DFT results

Q: What does LAK on r2SCAN geometries give for an In atom (neighbours O at 2.13, 2.19, 2.20, 2.23 and 2.32 Å; nearest metal In at 3.06 Å; 1.85 Å from the defect) with the most spin in its sphere at an O vacancy (charge +1; the missing O was bonded to 3 In; nearest metals In at 1.9 Å, In at 2.0 Å, In at 2.1 Å, In at 3.5 Å and In at 3.8 Å) in amorphous indium zinc oxide with an atomic In:Zn ratio of 5:1 (remark: a learned potential made the glass; it may ionize in a larger cell; this form is never the stable one in HSE06)?
A: The atomic s spin population ρ_s in the PAW sphere is 0.046 electrons, the atomic p spin population (PAW sphere) is 0.035 electrons and the n_d↑ − n_d↓ in the atom's PAW sphere is 0.007 electrons.

Task: estimate the ωB97M-V/SMD//B3LYP-D4 with 12 explicit outer waters plus a DLPNO-CCSD(T) correction found without them result for the reaction of [Zn(H2O)6]²⁺ with C7H5N2⁻ in water to give [Zn(C7H6N2)(OH)(H2O)2]⁺ and 3 H2O (ligand, in any protonation state: benzimidazole) (remark: the same calculation in ωB97M-V/SMD missed its lab check; the method's mean absolute error on like measurements is 2.3 log units).
Answer: log10 of the stability constant at 25 °C 11.9

Q: What does r2SCAN+rVV10 give for the reaction WF6 → WF5* + F* (dissociative adsorption) on Mo(110) clean surface (periodic surface cell, 1.12 nm²) (remark: not checked against measurements)?
A: The reaction energy at the most stable site found, from separated reactants to product is -3.77 eV.

Task: estimate the r2SCAN meta-GGA result for the asymmetric 68° grain boundary (6 1 -13)/(-6 5 -7) in D022 Al3Ti.
Answer: site-to-nucleus distance of the largest interstitial site 2.20 Å

Q: What does binary-encounter-Bethe (BEB) theory on Hartree-Fock orbitals with an ωB97M-V threshold give for gaseous IrH3 (name: iridium trihydride) (remark: not checked against measurements; its ionization threshold is unsure; Hartree-Fock's electronic state may differ from DFT's; may be too high, from the shift of the highest orbital)?
A: The k_ion (Maxwellian electrons, k_BT = 2 eV) is 5.5e-16 m³/s, the k_ion (Maxwellian electrons, k_BT = 3 eV) is 3.6e-15 m³/s, the k_ion (Maxwellian electrons, k_BT = 5 eV) is 1.9e-14 m³/s and the k_ion (Maxwellian electrons, k_BT = 10 eV) is 7.9e-14 m³/s.

Task: estimate the r2SCAN+rVV10//rev-vdW-DF2 result for the elementary step SiF3CH3* + * → SiF2CH3* + F* on NbSi2(10-12) with Si termination (remark: not checked against measurements).
Answer: reaction energy with each species adsorbed separately -0.14 eV

Task: estimate the r2SCAN+rVV10//rev-vdW-DF2 result for the reaction Ru(CH2CHCHCH2)(PhEt)* → Ru(CH2CHCHCH2)* + PhEt* on Ru(10-15) (PhEt: ethylbenzene) (remark: this method puts whole depositions too far uphill).
Answer: reaction energy with each species adsorbed separately -1.80 eV

Task: estimate the HSE06 (partly with r2SCAN force constants) + T-matrix and Boltzmann transport result for aluminum incorporated on the silicon sublattice in β-Si3N4 (P6_3/m) (net charge -1 per defect, number density 1 x 10^20/cm^3, scattering by free charge carriers excluded) (remark: the same calculation in r2SCAN missed its lab check on dopants that give free carriers; the defect's scattering is probably a little low; this method makes the pure crystal's conductivity far too high).
Answer: in-plane (⊥ c) lattice thermal conductivity at room temperature 118 W/mK and phonon thermal conductivity parallel to the c-axis at room temperature 251 W/mK

Task: estimate the rev-vdW-DF2 result for the step in which adsorbed Co(CH3)Cl and adsorbed H react to give adsorbed CoCl and adsorbed CH4 on Co(0001) (remark: this method missed its lab check; the saddle is only one stage's, and another may be higher; DFT didn't follow the whole path).
Answer: activation energy relative to the separately adsorbed reactants 0.80 eV

Task: estimate the ωB97X-D3(BJ) result for the transition state of the gas-phase reaction MoH2Cp2 + Si(O)(OSiH3)2 → MoH(OSiH(OSiH3)2)Cp2 (singlet path; second reactant: a molecular model of a silanone, which is an Si=O; surface modeled: silica).
Answer: length of the breaking Mo–H bond 2.28 Å, Mayer bond order for the Mo-H bond being cleaved 0.23, Mo···O separation in the nascent bond 2.75 Å, Mayer bond index for the forming Mo-O bond 0.23, Si···H separation in the nascent bond 1.52 Å and Mayer bond index for the forming Si-H bond 0.73

Task: estimate the LAK on r2SCAN geometries result for an O atom (bonded to 2 In, 1 Ga and 1 Zn; 3.18 Å from the defect) at an O vacancy (charge +2; the missing O was bonded to 1 In, 1 Ga and 1 Zn; nearest metals In at 2.1 Å, Ga at 2.3 Å, Zn at 2.4 Å, In at 3.0 Å and In at 3.4 Å) in InGaZnO4 in the amorphous phase (remark: such values missed their lab check; a learned potential made the glass).
Answer: ¹⁷O quadrupolar coupling constant C_Q -2.64 MHz

Q: What does PBE0-D3(BJ)//ωB97X-D3(BJ) give for the gas-phase dissociative electron attachment e⁻ + Zr(NMe2)(OH)2 → Zr(OH)2⁻ + NMe2 (remark: not checked against measurements)?
A: The reaction threshold energy from thermochemistry at 0 K is 3.48 eV.